## CaYSn2 (space group P4/mmm), substitutional La impurity at the Y site (La_Y), 10% La doping
BLYP results
DOS near EF (about ±0.4 eV): 0.655 states/eV per atom

## Zr4CuN2 (space group P21/m), neutral Zr vacancy (4-fold site), 28-atom cell
N12 results
DOS near EF (about ±0.4 eV): 0.584 states/eV per atom